Computed values

r2SCAN+rVV10 gives rs-ZnS with 41.7 cation% Mg (stress-free, one quasi-random Zn28Mg20S48 cell) an effective coordination number of Zn of 6.0, a mean bond length of Zn of 2.537 Å, an effective coordination number of Mg of 6.0, a mean bond length of Mg of 2.575 Å, an effective coordination number of S of 6.0 and a mean bond length of S of 2.552 Å. r2SCAN+rVV10 gives polar orthorhombic (Pca21) Hf0.5Zr0.5O2 with Zn on 3.12% of the cation sites and compensating vacancies on 1.56% of the O sites (clamped to the polar phase's (001) plane at -2% biaxial strain, in its own lowest orientation, one quasi-random Zr16Hf15ZnO63 cell) an effective coordination number of Zn of 4.8, a mean bond length of Zn of 2.077 Å, an effective coordination number of Hf of 6.7, a mean bond length of Hf of 2.125 Å, an effective coordination number of Zr of 6.6 and a mean bond length of Zr of 2.140 Å.